MnPb4S2Te3 in I4mm, tetragonal; PBEsol+DMFT; max. long-lived d moment (PM state) 4.805 μ_B; instantaneous d-shell moment (maximum over sites) 4.826 μ_B
MnCo3 in P4/mmm; PBEsol+DMFT; max. long-lived d moment (PM state) 3.075 μ_B; instantaneous d-shell moment (maximum over sites) 3.351 μ_B
V3Mn4Ga in R-3m, rhombohedral; PBEsol+DMFT; max. long-lived d moment (PM state) 0.868 μ_B; instantaneous d-shell moment (maximum over sites) 2.257 μ_B; quasi-particle mass in units of the bare band mass 1.930
SrMnIrAs2 in F222; PBEsol+DMFT; max. long-lived d moment (PM state) 2.443 μ_B; instantaneous d-shell moment (maximum over sites) 2.915 μ_B
MnSe in P-3m1, trigonal, +2% biaxial strain in the (0001) plane, other dimensions held; PBEsol+DMFT; max. long-lived d moment (PM state) 4.778 μ_B; instantaneous d-shell moment (maximum over sites) 4.800 μ_B
B2 NbRu; PBEsol+DMFT; max. long-lived d moment (PM state) 0.246 μ_B; instantaneous d-shell moment (maximum over sites) 1.730 μ_B; quasi-particle mass in units of the bare band mass 1.238
YRh2Al2 in I4/mmm, tetragonal; PBEsol+DMFT; max. long-lived d moment (PM state) 0.044 μ_B; instantaneous d-shell moment (maximum over sites) 1.123 μ_B; quasi-particle mass in units of the bare band mass 1.040
ZrCrSi4C6 in Pmm2, orthorhombic, -2% uniaxial strain along [001]; PBEsol+DMFT; max. long-lived d moment (PM state) 0.832 μ_B; instantaneous d-shell moment (maximum over sites) 2.052 μ_B; quasi-particle mass in units of the bare band mass 1.775
MnFe3Ga4 in P4/mmm, tetragonal, on the lattice of MnFe3Al4; PBEsol+DMFT; max. long-lived d moment (PM state) 2.246 μ_B; instantaneous d-shell moment (maximum over sites) 2.760 μ_B
MnPd4Pt in C2/m, monoclinic, +1% biaxial strain in the (001) plane; PBEsol+DMFT; max. long-lived d moment (PM state) 4.092 μ_B; instantaneous d-shell moment (maximum over sites) 4.169 μ_B
CsFe2P2 in I4/mmm, tetragonal, on the lattice of CsFe2As2; PBEsol+DMFT; max. long-lived d moment (PM state) 0.458 μ_B; instantaneous d-shell moment (maximum over sites) 1.758 μ_B; quasi-particle mass in units of the bare band mass 1.533
Cr2B3 in Cmcm, orthorhombic; PBEsol+DMFT; max. long-lived d moment (PM state) 0.358 μ_B; instantaneous d-shell moment (maximum over sites) 1.921 μ_B; quasi-particle mass in units of the bare band mass 1.313